First-principles data

| Compound | Symmetry | System | Theory | Remark | Result |
|---|---|---|---|---|---|
| GaAl4As4Sb | Imm2 | -1.5% biaxial strain in the (001) plane | r2SCAN | - | V/N 23.7 A^3/atom |
| C5H8Te3 | No. 15 | - | TASK | - | electron effective mass 1.53 m_e |
| Ni2CuGa | P4/mmm | - | SCAN+rVV10 | doubtful | ⟨vF⟩ 3.694 10⁵ m/s |
| Al3 Fe2 Ga1 | No. 5 | - | PBEsol | - | bulk elastic modulus 158 GPa |